Tl3CaCd2F9 in P-3m1; HSE06; theoretical E<sub>g</sub> (direct): 5.50 eV; theoretical energy gap including spin-orbit interaction: 5.29 eV; theoretical direct band gap with SOC: 5.33 eV
SrGa<sub>2</sub>B<sub>2</sub>O<sub>7</sub> in Cmcm, no. 63; HSE06; theoretical E<sub>g</sub> (direct): 6.11 eV; theoretical energy gap including spin-orbit interaction: 6.02 eV
chiolite (Na<sub>5</sub>Al<sub>3</sub>F<sub>14</sub>); HSE06; theoretical E<sub>g</sub> (direct): 9.21 eV; theoretical energy gap including spin-orbit interaction: 9.18 eV
CaCuAs2O7 in P21/c; HSE06; theoretical E<sub>g</sub> (direct): 4.43 eV